InMe3 adsorbed on α-cristobalite SiO2(101) with 4.9 Si-CH3 per nm², molecular adsorption, coverage 0.61 nm⁻² by ωB97M-V//r2SCAN+rVV10 (remark: not checked against measurements) → adsorption energy, defined as E(adsorbate/surface) − E(surface) − E(free adsorbate) -0.55 eV
C2H4 adsorbed on Si0.5Ge0.5(100)-(2×1), with one Cl on each dimer atom, coverage 0.82 per nm², intact by r2SCAN+rVV10 (remark: not checked against measurements; one random arrangement of the alloy; at best metastable, as a reacted form is lower in r2SCAN+rVV10) → adsorption energy, defined as E(adsorbate/surface) − E(surface) − E(free adsorbate) -0.17 eV